alpha-NaFeO2-type SrHfN2 (space group R-3m), europium at the strontium position, in the growth that favours it most / r2SCAN with HSE06 band edges / formation energy at the VBM for charge state +2 -0.22 eV / formation energy at the VBM for charge state +1 -0.61 eV / formation energy at the VBM for charge state 0 0.24 eV
monoclinic Ac5Os2O12 (space group C2/m), Os-189 Moessbauer spectrometry / r²SCAN / e²qQ for Os -30.38 mm/s / principal component of the electric field gradient at the osmium site -42.7 ×10²¹ V/m² / η_Q(Os) 0.81
Fd-3m YIr2(111) on Pnma BaCO3(100) / r2SCAN+rVV10 / interface dipole (ID) 1.05 eV
orthorhombic K2Al(SO4)F3 (space group Pbcn), at 300 K / r²SCAN / ω at 50% κ_ph accumulation (100 nm grains) 94 1/cm